Calculated properties

- monoclinic Sc4STe5(100) slab in C2/m, film thickness 8.4 Å: LDA (remark: doubtful: it includes the strain energy of another functional's geometry) E_surf 0.32 J/m^2
- monoclinic HgSbTeI in Cm: PET-OMat-S (machine-learned potential) lowest zone-center optical phonon frequency (negative if imaginary) 38.77 cm-1
- tetragonal CaFeIrP2(100) slab in I-4m2, film thickness 5.8 Å: PBEsol electronic DOS in a window of about ±0.2 eV centered on the Fermi energy 0.715 states/eV per atom
- cubic BaCuSi in P2_13, neutral vacancy on the Si sublattice, 24 atoms per supercell, pure elements as reference: r²SCAN ΔEf 1.33 eV
- tetragonal RbNaCd2Bi2 in P4mm: LDA average volume per atom 31.4 Å³ per atom
- monoclinic Ta4Nb4AsP7 in Cm, Zr-on-Ta substitution (site 2 of 4), site fraction 1/8: HISS electronic DOS in a window of about ±0.4 eV centered on the Fermi energy 0.163 states/eV per atom
- La2PAs in P4/mmm, (110) surface, 12.1 Å film: PET-OMat-S (machine-learned potential) E_surf 0.57 J/m^2
- ScCuO2, (11-20) surface slab, about 10 Å thick, with aluminum in place of the outermost scandium: PBEsol VBM depth below vacuum 5.24 eV
- PtNi2Cu3 in P-6m2, (11-20) surface, 5.2 Å film: HISS (remark: doubtful) E_vac − EF 4.52 eV
- HfPdCu in P4/mmm, (110) surface, 4.7 Å film: r²SCAN mean nearest-neighbour (NN) spacing 2.608 angstrom, distance between the top and bottom atomic planes of the slab 2.414 angstrom, closest atom–atom distance 2.596 angstrom
- cubic Ag4TaNb3O12 in Im-3m: r2SCAN+rVV10 average volume per atom 12.3 Å³ per atom
- Co5Ni2, (001) surface slab, ~11 Å slab cut parallel to {210} of the cubic parent structure, with Cu occupying the outermost Co sites: PBEsol mean nearest-neighbour (NN) spacing 2.420 angstrom, thickness between the outermost atoms 10.01 angstrom, nearest-neighbor distance between a substituted site and the rest of the film 2.434 angstrom